r2SCAN meta-GGA predicts that LuTaC2 (space group R-3m) has a volume of 12 Å³ per atom.
r2SCANh gives half-Heusler ZrPdPb (space group F-43m) a volume of 22 Å³ per atom.
r2SCAN meta-GGA gives Fe7Si2 (space group P-3m1) a volume of 11 Å³ per atom.
r2SCAN+rVV10 predicts that α-LiMgP has a volume of 18 Å³ per atom.
r2SCAN+U predicts that NaFeTi3O8 (space group Cm) has a volume of 11 Å³ per atom.
r2SCAN meta-GGA gives SmRh2Ge2 (space group I4/mmm) a volume of 18 Å³ per atom.
r2SCAN meta-GGA gives CePdPtGe2 (space group P4/nmm) a volume of 19 Å³ per atom.
r2SCAN+rVV10 predicts that Bi2AsS2 (space group C2/m) has a volume of 26 Å³ per atom.